First-principles data

## α-quartz SiO2 (space group P3221), Ir on Si's site, charge +2, spin 1/2, about C2 symmetry, nucleus: O with 1 Si at 1.74 Å and 1 Ir at 1.80 Å, 1.8 Å from the atom with the most spin, mean of 2 alike
HSE06 results
¹⁷O hyperfine coupling (Axx + Ayy + Azz)/3: -11.7 MHz
anisotropic ¹⁷O hyperfine coupling constant b (A∥ = a + 2b): -27.0 MHz
oxygen-17 quadrupole coupling constant (QCC): -9.01 MHz
asymmetry of the EFG tensor: 0.03
spin density integrated over the atom's Voronoi cell: 0.126 electrons
net s-electron spin within the atom's projector augmented-wave sphere: 0.002 electrons

## monoclinic HfO₂ (space group P2₁/c), Cr on the Hf site, charge -2, spin 2, about C1 symmetry, nucleus: O with 3 Hf at 2.06 to 2.15 Å, 2.71 Å from the atom with the most spin
DD-PBE0 on HSE06 geometries results
¹⁷O hyperfine coupling (Axx + Ayy + Azz)/3: -5.02 MHz
anisotropic ¹⁷O hyperfine coupling constant b (A∥ = a + 2b): -0.79 MHz
spin density integrated over the atom's Voronoi cell: 0.024 electrons